Calculated properties

| Crystal | Symmetry | Functional | Result |
|---|---|---|---|
| BiHfNbO$_6$ | P4$_2$nm | r2SCAN | electric field gradient V$_{zz}$ at Bi -12.8 ×10²¹ V/m²; EFG asymmetry parameter η at the Bi site 0.73; Bi quadrupolar coupling magnitude 130 MHz; highest ν$_{NQR}$(Bi) 20.8 MHz; electric field gradient V$_{zz}$ at Hf -9.22 ×10²¹ V/m²; EFG asymmetry parameter η at the Hf site 0.73 |
| Cu3SeS | Ama2 | r2SCAN | electric field gradient V$_{zz}$ at Se 10.2 ×10²¹ V/m²; EFG asymmetry parameter η at the Se site 0.68; electric field gradient V$_{zz}$ at S -4.93 ×10²¹ V/m²; EFG asymmetry parameter η at the S site 0.57; S quadrupolar coupling magnitude 8.28 MHz; highest ν$_{NQR}$(S) 4.36 MHz |
| Ba$_2$YFeO$_5$ | Cmc2$_1$ | r²SCAN+U | electric field gradient V$_{zz}$ at Y 8.11 ×10²¹ V/m²; EFG asymmetry parameter η at the Y site 0.56; electric field gradient V$_{zz}$ at Fe 5.95 ×10²¹ V/m²; EFG asymmetry parameter η at the Fe site 0.39 |
| BaBi$_2$Te$_4$ | Cmcm | r²SCAN+rVV10 | electric field gradient V$_{zz}$ at Ba 6.96 ×10²¹ V/m²; EFG asymmetry parameter η at the Ba site 0.20; Ba quadrupolar coupling magnitude 39.7 MHz; highest ν$_{NQR}$(Ba) 20.0 MHz; electric field gradient V$_{zz}$ at Bi -13.4 ×10²¹ V/m²; EFG asymmetry parameter η at the Bi site 0.04 |
| Ti2FeAl3 | P63/mmc | r2SCAN | electric field gradient V$_{zz}$ at Ti 0.30 ×10²¹ V/m²; EFG asymmetry parameter η at the Ti site 0.62; Ti quadrupolar coupling magnitude 1.78 MHz; highest ν$_{NQR}$(Ti) 0.366 MHz; electric field gradient V$_{zz}$ at Fe -0.86 ×10²¹ V/m²; EFG asymmetry parameter η at the Fe site 0.88 |
| WNi$_3$Pd$_2$ | Cmmm | r2SCAN | electric field gradient V$_{zz}$ at W -4.40 ×10²¹ V/m²; EFG asymmetry parameter η at the W site 0.20; electric field gradient V$_{zz}$ at Pd -3.30 ×10²¹ V/m²; EFG asymmetry parameter η at the Pd site 0.67; Pd quadrupolar coupling magnitude 52.6 MHz; highest ν$_{NQR}$(Pd) 14.7 MHz |
| sodium tetratungstate (Na$_2$W$_4$O$_{13}$) | C2/m | r2SCAN | electric field gradient V$_{zz}$ at Na 0.65 ×10²¹ V/m²; EFG asymmetry parameter η at the Na site 0.64; Na quadrupolar coupling magnitude 1.64 MHz; highest ν$_{NQR}$(Na) 0.872 MHz |
| Y$_2$MgCu$_3$Ge$_4$ | P$\bar{4}$m2 | r2SCAN | electric field gradient V$_{zz}$ at Y 4.15 ×10²¹ V/m²; EFG asymmetry parameter η at the Y site 0.22; electric field gradient V$_{zz}$ at Mg -0.62 ×10²¹ V/m²; EFG asymmetry parameter η at the Mg site 0.00; Mg quadrupolar coupling magnitude 2.97 MHz; highest ν$_{NQR}$(Mg) 0.890 MHz |
| RhIBr$_2$ | C2/m | r²SCAN+rVV10 | electric field gradient V$_{zz}$ at Rh 1.42 ×10²¹ V/m²; EFG asymmetry parameter η at the Rh site 0.11; electric field gradient V$_{zz}$ at I -70.1 ×10²¹ V/m²; EFG asymmetry parameter η at the I site 0.19; I quadrupolar coupling magnitude 1166 MHz; highest ν$_{NQR}$(I) 347 MHz |
| K3Tl3CaI8 | R-3m | r²SCAN+rVV10 | electric field gradient V$_{zz}$ at Ca -0.036 ×10²¹ V/m²; EFG asymmetry parameter η at the Ca site 0.00; Ca quadrupolar coupling magnitude 0.036 MHz; highest ν$_{NQR}$(Ca) 0.008 MHz |
| Zn3Al2 | R-3m | r2SCAN | electric field gradient V$_{zz}$ at Al -0.31 ×10²¹ V/m²; EFG asymmetry parameter η at the Al site 0.00; Al quadrupolar coupling magnitude 1.11 MHz; highest ν$_{NQR}$(Al) 0.333 MHz |
| SrAs2O4 | C2/m | r²SCAN+rVV10 | electric field gradient V$_{zz}$ at Sr 3.86 ×10²¹ V/m²; EFG asymmetry parameter η at the Sr site 0.93; Sr quadrupolar coupling magnitude 28.5 MHz; highest ν$_{NQR}$(Sr) 4.40 MHz |
| SnIr$_2$Te$_6$ | C2/m | r²SCAN+rVV10 | electric field gradient V$_{zz}$ at Sn -11.4 ×10²¹ V/m²; EFG asymmetry parameter η at the Sn site 0.36 |
| LaNd$_5$N$_6$ | C2/m | r2SCAN | electric field gradient V$_{zz}$ at La -0.48 ×10²¹ V/m²; EFG asymmetry parameter η at the La site 0.56; La quadrupolar coupling magnitude 2.41 MHz; highest ν$_{NQR}$(La) 0.500 MHz |
| TiTa$_2$C$_3$ | Immm | r2SCAN | electric field gradient V$_{zz}$ at Ti -0.40 ×10²¹ V/m²; EFG asymmetry parameter η at the Ti site 0.98; Ti quadrupolar coupling magnitude 2.36 MHz; highest ν$_{NQR}$(Ti) 0.454 MHz; electric field gradient V$_{zz}$ at Ta -1.64 ×10²¹ V/m²; EFG asymmetry parameter η at the Ta site 0.98 |
| Rb$_2$SrMgBi$_2$ | Pmc2$_1$ | r²SCAN+rVV10 | electric field gradient V$_{zz}$ at Sr 2.12 ×10²¹ V/m²; EFG asymmetry parameter η at the Sr site 0.13; Sr quadrupolar coupling magnitude 15.7 MHz; highest ν$_{NQR}$(Sr) 2.61 MHz; electric field gradient V$_{zz}$ at Mg -0.67 ×10²¹ V/m²; EFG asymmetry parameter η at the Mg site 0.85 |
| Ag$_2$CdIBr$_3$ | P1 | r²SCAN+rVV10 | electric field gradient V$_{zz}$ at Cd -1.25 ×10²¹ V/m²; EFG asymmetry parameter η at the Cd site 0.69; electric field gradient V$_{zz}$ at I 19.5 ×10²¹ V/m²; EFG asymmetry parameter η at the I site 0.80; I quadrupolar coupling magnitude 324 MHz; highest ν$_{NQR}$(I) 88.6 MHz |
| Ba2IrAgC | P4/mmm | r2SCAN | electric field gradient V$_{zz}$ at C -5.86 ×10²¹ V/m²; EFG asymmetry parameter η at the C site 0.00 |
| Rb3CdPb4 | Pmmn | r2SCAN | electric field gradient V$_{zz}$ at Cd -13.6 ×10²¹ V/m²; EFG asymmetry parameter η at the Cd site 0.53 |
| Y$_2$OS$_2$ | P2$_1$/c | r2SCAN | electric field gradient V$_{zz}$ at O -0.99 ×10²¹ V/m²; EFG asymmetry parameter η at the O site 0.46; O quadrupolar coupling magnitude 0.611 MHz; highest ν$_{NQR}$(O) 0.176 MHz |
| KTlMn$_2$Br$_6$ | C2/c | r²SCAN+U+rVV10 | electric field gradient V$_{zz}$ at K -0.71 ×10²¹ V/m²; EFG asymmetry parameter η at the K site 0.55; K quadrupolar coupling magnitude 1.03 MHz; highest ν$_{NQR}$(K) 0.543 MHz; electric field gradient V$_{zz}$ at Tl -4.09 ×10²¹ V/m²; EFG asymmetry parameter η at the Tl site 0.27 |
| Cs$_3$La(N$_3$)$_6$ | P$\bar{1}$ | r2SCAN | electric field gradient V$_{zz}$ at La -4.36 ×10²¹ V/m²; EFG asymmetry parameter η at the La site 0.95; La quadrupolar coupling magnitude 21.7 MHz; highest ν$_{NQR}$(La) 4.21 MHz |
| TiMoGe | Pnma | r2SCAN | electric field gradient V$_{zz}$ at Ti 2.28 ×10²¹ V/m²; EFG asymmetry parameter η at the Ti site 0.45; Ti quadrupolar coupling magnitude 13.6 MHz; highest ν$_{NQR}$(Ti) 2.86 MHz; electric field gradient V$_{zz}$ at Mo -6.24 ×10²¹ V/m²; EFG asymmetry parameter η at the Mo site 0.10 |
| LiBiW$_2$O$_8$ | P2/c | r2SCAN | electric field gradient V$_{zz}$ at Li 0.125 ×10²¹ V/m²; EFG asymmetry parameter η at the Li site 0.79; Li quadrupolar coupling magnitude 0.121 MHz; highest ν$_{NQR}$(Li) 0.067 MHz; electric field gradient V$_{zz}$ at Bi -12.8 ×10²¹ V/m²; EFG asymmetry parameter η at the Bi site 0.85 |